Calculated properties

Cd3Mn3Se4Te2 (P3m1, trigonal), in the Mg3Mn3Se4Te2 lattice; PBEsol+DMFT; largest lasting moment of a d shell in the paramagnet 4.817 μB; largest instantaneous moment of a d shell 4.835 μB
Pb2TiSe2S2 (Fmm2, orthorhombic); PBEsol+DMFT; largest lasting moment of a d shell in the paramagnet 0.000 μB; largest instantaneous moment of a d shell 1.488 μB
HfTaWMo (Cmm2, orthorhombic); PBEsol+DMFT; largest lasting moment of a d shell in the paramagnet 0.082 μB; largest instantaneous moment of a d shell 1.751 μB; mass enhancement of the quasiparticles 1.024
CrAu5 (Cmmm, orthorhombic), ε_biax = -0.75% in the (001) plane; PBEsol+DMFT; largest lasting moment of a d shell in the paramagnet 4.471 μB; largest instantaneous moment of a d shell 4.534 μB
FePd3 (I4/mmm); PBEsol+DMFT; largest lasting moment of a d shell in the paramagnet 3.005 μB; largest instantaneous moment of a d shell 3.106 μB
NiAl4Si (P4/mmm, tetragonal); PBEsol+DMFT; largest lasting moment of a d shell in the paramagnet 0.012 μB; largest instantaneous moment of a d shell 0.949 μB; mass enhancement of the quasiparticles 1.025
Ti2CN4 (P-3m1, trigonal), in the Hf2CN4 lattice; PBEsol+DMFT; largest lasting moment of a d shell in the paramagnet 0.000 μB; largest instantaneous moment of a d shell 1.283 μB
layered LiRhO2; PBEsol+DMFT; largest lasting moment of a d shell in the paramagnet 0.030 μB; largest instantaneous moment of a d shell 0.987 μB
Zr5MoSi4 (P4/m, tetragonal); PBEsol+DMFT; largest lasting moment of a d shell in the paramagnet 0.065 μB; largest instantaneous moment of a d shell 1.747 μB; mass enhancement of the quasiparticles 1.018
K2ScRuO6 (Amm2, orthorhombic), in the K2TiRuO6 lattice; PBEsol+DMFT; largest lasting moment of a d shell in the paramagnet 0.318 μB; largest instantaneous moment of a d shell 1.679 μB; mass enhancement of the quasiparticles 1.116
Pt3Pd (Cmmm, orthorhombic); PBEsol+DMFT; largest lasting moment of a d shell in the paramagnet 0.103 μB; largest instantaneous moment of a d shell 0.757 μB; mass enhancement of the quasiparticles 1.046
TiGaSi (Cmcm, orthorhombic), P = 12 GPa; PBEsol+DMFT; largest lasting moment of a d shell in the paramagnet 0.111 μB; largest instantaneous moment of a d shell 1.635 μB; mass enhancement of the quasiparticles 1.116
WRuNi2 (P4/mmm, tetragonal); PBEsol+DMFT; largest lasting moment of a d shell in the paramagnet 0.067 μB; largest instantaneous moment of a d shell 1.498 μB; mass enhancement of the quasiparticles 1.199
CaPd2SiAs (Fmm2, orthorhombic); PBEsol+DMFT; largest lasting moment of a d shell in the paramagnet 0.022 μB; largest instantaneous moment of a d shell 0.698 μB; mass enhancement of the quasiparticles 1.015
Sc2ZrCo3 (P4/mmm, tetragonal); PBEsol+DMFT; largest lasting moment of a d shell in the paramagnet 0.361 μB; largest instantaneous moment of a d shell 1.468 μB; mass enhancement of the quasiparticles 1.651
NaLiNi2O4 (P-1); PBEsol+DMFT; largest lasting moment of a d shell in the paramagnet 1.045 μB; largest instantaneous moment of a d shell 1.382 μB; mass enhancement of the quasiparticles 3.615
Ba2RuH6 (Fm-3m, cubic); PBEsol+DMFT; largest lasting moment of a d shell in the paramagnet 0.037 μB; largest instantaneous moment of a d shell 1.190 μB
TiNbAl (P63/mmc); PBEsol+DMFT; largest lasting moment of a d shell in the paramagnet 0.083 μB; largest instantaneous moment of a d shell 1.731 μB; mass enhancement of the quasiparticles 1.138
Sr3NiO4 (R-3c, rhombohedral); PBEsol+DMFT; largest lasting moment of a d shell in the paramagnet 1.871 μB; largest instantaneous moment of a d shell 1.915 μB
GeMoO4 (I41md, tetragonal); PBEsol+DMFT; largest lasting moment of a d shell in the paramagnet 1.701 μB; largest instantaneous moment of a d shell 2.147 μB
Zr5Cr (Cmmm, orthorhombic); PBEsol+DMFT; largest lasting moment of a d shell in the paramagnet 2.722 μB; largest instantaneous moment of a d shell 3.197 μB
MnFeAuC (P2/m, monoclinic); PBEsol+DMFT; largest lasting moment of a d shell in the paramagnet 2.452 μB; largest instantaneous moment of a d shell 2.905 μB
MgMnCo2 (P4/mmm, tetragonal), ε_biax = -0.75% in the (001) plane; PBEsol+DMFT; largest lasting moment of a d shell in the paramagnet 2.772 μB; largest instantaneous moment of a d shell 3.133 μB
CsCl-type RuSi (Pm-3m), -2.4% uniaxial strain along [111]; PBEsol+DMFT; largest lasting moment of a d shell in the paramagnet 0.000 μB; largest instantaneous moment of a d shell 1.396 μB; mass enhancement of the quasiparticles 1.057